[HSE06 ΔSCF on r2SCAN+rVV10 geometries] hydroxylated m-HfO₂(1̄11) with terminal and bridging OH coverages of 2.3 and 2.3 nm⁻², Si atom (in Cl5Si2; bonded to 3 Cl and Si, and to O of the surface) of reacted Si2Cl6 (split into Cl5Si2 (on Hf and O) and Cl (on Hf)), at a coverage of 0.76/nm² (remark: not checked against measurements; other products may be lower): Si 2p3/2 CLS vs. the Si site with 3 Cl and one Si as bonded neighbors in gas-phase Si₂Cl₆ = -1.59 eV
[r2SCAN ΔSCF on r2SCAN+rVV10 geometries] α-cristobalite SiO₂(101) surface with 4.9 single silanol groups per nm², Si atom (in Cl2Si; bonded to 2 Cl, and to O and Si of the surface) of reacted SiCl2 (turned into Cl2HOSi (with OH from the slab, on Si)), at a coverage of 0.61/nm² (remark: not checked against measurements; other products may be lower): Si 2p3/2 chemical shift referenced to the silicon atom bonded to 2 Cl in the free SiCl₂ molecule = -1.09 eV, Si 2p3/2 initial-state shift vs. Si bound to 2 Cl in SiCl₂(g) = 0.08 eV, core-hole screening part of the Si 2p3/2 CLS relative to Si coordinated to 2 Cl in an isolated SiCl₂ molecule = -1.17 eV
[HSE06 ΔSCF on r2SCAN+rVV10 geometries] bare, unpassivated (0001) surface of the α polymorph of Al₂O₃, Si atom (bonded to 3 H and N, and to O of the surface) of intact adsorbed trisilylamine, at a coverage of 0.73/nm² (remark: not checked against measurements; at best metastable, as a reacted form is lower): Si 2p3/2 core-electron binding energy shift (ΔCEBE) relative to Si attached to 3 H and N in an isolated SiH₃(NSi₂H₆) molecule = -0.09 eV
[PBEsol ΔSCF on r2SCAN+rVV10 geometries] H-covered Ru(0001) (θ = 1 ML, fcc sites), Si atom (in C6H19N2Si, which has no bond to the surface; bonded to 2 N and 2 C) of reacted SiMe2(NMe2)2 (turned into C6H19N2Si (with H from the slab, with no bond to the surface)), at a coverage of 0.99/nm² (remark: not checked against measurements; other products may be lower; the hole is probably overscreened in this small cell; a charge-transfer final state, so the main line may lie higher): core-level Si 2p3/2 binding-energy shift (relative to Si bonded to 2 N and 2 C in gaseous SiMe2(NMe2)2, after adding the adsorbate-free surface's work function) = 1.94 eV
[r2SCAN ΔSCF on r2SCAN+rVV10 geometries] (0001) face of beta-Si₃N₄ bearing 6.0 NH₂ and 6.0 NH species per square nanometre, Si atom (in C4H11NSi; bonded to 2 H and N, and to N of the surface) of the adsorbed product of the step N-SiH2(NEt2)* + H → N-SiH2(NEtCHMe)* + H2 (earlier: SiH2(NEt2)2 binds at N-H and loses NEt2 as HNEt2), at a coverage of 0.67/nm² (remark: not checked against measurements; the product may have lower forms): core-level Si 2p3/2 binding-energy shift (relative to Si bonded to 2 H and 2 N in gaseous SiH2(NEt2)2) = -0.98 eV, initial-state part of the Si 2p3/2 shift (relative to Si bonded to 2 H and 2 N in gaseous SiH2(NEt2)2) = -0.05 eV, final-state (screening) part of the Si 2p3/2 shift (relative to Si bonded to 2 H and 2 N in gaseous SiH2(NEt2)2) = -0.93 eV